Computed values

Formula	Case	Theory	Defect's formation energy in mid-gap, under the growth that favours it [eV]
cinnabar-type mercuric selenide	As<sub>Se</sub> defect	the study of a defect (r2SCAN+rVV10, against HSE06's band edges)	0.57